| Formula | Symmetry | Case | Functional | Remark | Result |
|---|---|---|---|---|---|
| 4H-SiC(0001) slab with one OH adsorbed on every first-layer Si atom | - | gain peak (mostly the O-H stretch of weakly hydrogen-bonded OH bonded to Si) in the infrared difference spectrum (after less before, reacting groups only, field normal to the surface, 20 cm-1 line width) of the step O-H* + MoO2Cl2 → O-MoO2Cl* + HCl, 1.0 nm² cell | r2SCAN+rVV10 | an idealized termination; the product may have lower forms | harmonic wavenumber 3697 cm-1 |
| fourth transition state in the aqueous cleavage of the Ge-O bond of GeF3-OSi(OH)3 (a cluster model of a silicate of Ge) by acid hydrolysis with H3O⁺ | - | 3 further explicit waters, etchant at 1 mol/L, associative path; at this point: Ge-O breaks and 2 H transfers | ωB97M-V/SMD//B3LYP-D4 | - | Ge-O Wiberg bond order (bond to the leaving group) 0.05; intrinsic atomic orbital charge on the central Ge 1.88 e; intrinsic atomic orbital charge on the leaving O -0.88 e |
| amorphous SiO2 with surface densities of 2.1 OSi(CH3)3 and 2.1 OH per nm² | - | O atom (in C5H8O2; bonded to C, and to Si of the surface; accepting an H bond from O) of reacted acetylacetone (enol) (turned into C6H11O2 (with CH3 from the slab, on Si)), coverage 0.69 per nm² | r2SCAN on r2SCAN+rVV10 geometries | one small patch, and a learned potential made the glass; the surface is metastable, as it has a lower form; other products may be lower | Bader charge of O (ground state) -1.39 e; Bader charge of O (with the core hole, counting its charge) -0.81 e; adsorbate's gain of Bader electrons with the core hole (which overstates the charge transfer) 0.28 |
| exchange reaction WH(O)2Cl(g) + AlH3(g) → WH2(O)2(g) + AlH2Cl(g) | - | - | CCSD(T)//ωB97X-D3(BJ) | not checked against measurements; its basis overbinds saddles with such heavy atoms, so the barrier is probably too low | transition-state enthalpy at 298 K (relative to the separated reactants, singlet path, step 1 of 2) -82.0 kJ/mol |
| amorphous ternary oxide containing indium and gallium in a mole ratio of 3 to 1 | - | Ga atom (bonded to 4 O; 3.65 Å from the defect) at an O vacancy holding one H (charge -1; as H on metal; the missing O was bonded to 2 In and 2 Ga; nearest metals Ga at 1.8 Å, In at 2.3 Å, In at 2.6 Å, Ga at 3.4 Å and Ga at 3.5 Å) | HSE06 on r2SCAN geometries | such values missed their lab check; a learned potential made the glass; the structure isn't a minimum in HSE06; it may ionize in a larger cell; metals trap two of the electrons, and in HSE06 such forms are almost never as stable as charge +1; includes a lasting rearrangement of the glass | quadrupole coupling C_Q of ⁷¹Ga 22.8 MHz |
| amorphous In-Ga-Zn oxide (In:Ga:Zn = 4:2:3) | - | O atom (bonded to 2 In and 1 Ga; 2.45 Å from the defect) at an O vacancy holding one H (charge -1; as H on metal; the missing O was bonded to 2 In and 1 Ga; nearest metals In at 1.8 Å, In at 1.8 Å, Ga at 2.1 Å, In at 3.1 Å and Ga at 3.2 Å) | LAK on r2SCAN geometries | such values missed their lab check; a learned potential made the glass; it may ionize in a larger cell; metals trap two of the electrons, and in HSE06 such forms are almost never as stable as charge +1 | quadrupole coupling C_Q of ¹⁷O 3.08 MHz |
| bare Rh(111) | - | C atom (in a molecule with no bond to the surface; bonded to H, N and 2 C; one of 2 alike) of intact adsorbed SiH3(NiPr2), coverage 1.01 per nm² | r2SCAN ΔSCF on r2SCAN+rVV10 geometries | not checked against measurements; at best metastable, as a reacted form is lower | core-level C 1s binding-energy shift (relative to C bonded to H, N and 2 C in gaseous SiH3(NiPr2), after adding the adsorbate-free surface's work function) -1.14 eV; initial-state part of the C 1s shift (relative to C bonded to H, N and 2 C in gaseous SiH3(NiPr2), after adding the adsorbate-free surface's work function) 0.92 eV; final-state (screening) part of the C 1s shift (relative to C bonded to H, N and 2 C in gaseous SiH3(NiPr2), after adding the adsorbate-free surface's work function) -2.06 eV |
| ordered Hf0.5Zr0.5O2 | Pc | W-for-Hf substitution paired with a vacancy on the Zr sublattice, polar orthorhombic phase, Hf and Zr in alternate (001) planes, charge 0 | DFT-r2SCAN | such values missed their lab check | initial-state O 1s binding-energy shift from the perfect crystal (one atom 1.1 Å from the defect's centre) 1.36 eV; initial-state O 1s binding-energy shift from the perfect crystal (one atom 2.0 Å from the defect's centre) 0.74 eV; initial-state O 1s binding-energy shift from the perfect crystal (one atom 2.2 Å from the defect's centre) 1.23 eV; initial-state O 1s binding-energy shift from the perfect crystal (one atom 2.7 Å from the defect's centre, the lower in value of 2 sorts there) -0.73 eV; initial-state O 1s binding-energy shift from the perfect crystal (one atom 2.7 Å from the defect's centre, the higher in value of 2 sorts there) 0.36 eV; initial-state O 1s binding-energy shift from the perfect crystal (one atom 2.8 Å from the defect's centre, the lower in value of 2 sorts there) 0.80 eV |
| ZrSi2 | Cmcm | cleavage on the (101) plane, C49 structure, axes c < a < b, a cut that shares one atomic plane's atoms between the two sides, with Si outermost on one side and Zr and Si on the other | DFT-r2SCAN | this cut was chosen for its relaxed work, and a flat one may break fewer bonds | traction (at a rigid opening of 1.05 Å) 18.9 GPa; traction (at a rigid opening of 1.4 Å) 13.2 GPa; traction (at a rigid opening of 1.9 Å) 7.78 GPa; traction (at a rigid opening of 2.6 Å) 3.54 GPa; traction (at a rigid opening of 3.6 Å) 1.07 GPa |
| KNbO3 perovskite | - | (110) film at +2% biaxial strain, space group Cm | r2SCAN+rVV10 | not checked against measurements; functionals give different space groups; one mode may be slightly unstable | effective coordination number of Nb 5; largest displacement of Nb from its ideal site 0.22 Å; largest displacement of O from its ideal site 0.03 Å |
| CH3CH(CH3)NC(CH3)NC(CH3)CH3* on Al/Cu-terminated θ-CuAl2(101) | - | - | r2SCAN+rVV10//rev-vdW-DF2 | the same calculation in rev-vdW-DF2 missed its lab check | adsorption energy (negative if bound) -2.57 eV; formation energy (against CH4(g), NH3(g) and H2(g)) 6.37 eV |
| exchange reaction TaF5(g) + Ga(CH3)3(g) → Ta(CH3)F4(g) + Ga(CH3)2F(g) | - | - | collision-limit rate theory on CCSD(T)//ωB97X-D3(BJ) | not checked against measurements; no saddle was found, and the real rate may be far lower | log10 of an upper bound on the rate constant in cm³ molecule⁻¹ s⁻¹ (100 °C, high-pressure limit) -13.9; log10 of an upper bound on the rate constant in cm³ molecule⁻¹ s⁻¹ (200 °C, high-pressure limit) -12.7; log10 of an upper bound on the rate constant in cm³ molecule⁻¹ s⁻¹ (300 °C, high-pressure limit) -11.9; log10 of an upper bound on the rate constant in cm³ molecule⁻¹ s⁻¹ (400 °C, high-pressure limit) -11.3 |